{"compound": "ordered CdS₀.₂Se₀.₈", "space_group": "I4̄m2", "method": "HSE", "computed widest gap near the Fermi level [eV]": 1.587, "computed gap between filled and empty levels [eV]": 1.587}
{"compound": "Ga₃Pt₄SbSr₂", "space_group": "P4̄m2", "system": "neutral antimony antisite on the gallium site (Sb_{Ga}) (4-fold site), simulation box of 30 atoms", "method": "SOGGA", "density of states within about 0.4 eV of the Fermi level [states/eV per atom]": 0.420}
{"compound": "GaLa₂NiSi₂", "space_group": "Imm2", "method": "GGA-PBEsol", "volume [Å³/atom]": 20.8}
{"compound": "Cu₆Ir₃NbRu₆", "space_group": "P3m1", "method": "PET-OMat-S (machine-learned potential)", "volume [Å³/atom]": 13.7}
{"compound": "Al₃P₂Sb", "space_group": "P4̄m2", "system": "arsenic substitutional on phosphorus (As_{P}) (site 1 of 2), 1-in-16 replacement", "method": "r²SCAN", "lattice constant a [Å]": 4.047, "lattice constant c [Å]": 17.09, "mean distance from the doped site to its 4 nearest neighbours [Å]": 2.472, "change in volume per atom [%]": 0.446}
{"compound": "P₂Pd₇SnTe₂", "space_group": "I4/mmm", "method": "GGA-PBEsol", "density of states within about 0.4 eV of the Fermi level [states/eV per atom]": 0.377}
{"compound": "Pd2NiAu", "space_group": "R-3m", "system": "(11-20) surface, 5.5 Å film", "method": "r²SCAN", "work function [eV]": 4.81}
{"compound": "ordered Si₀.₅Ge₀.₅", "space_group": "R3m", "system": "neutral silicon vacancy (V_{Si}) (site 5 of 8), in the silicon-rich limit, using a cell of 48 atoms", "method": "PET-MAD-S 1.6 (machine-learned potential)", "formation energy [eV]": 3.07}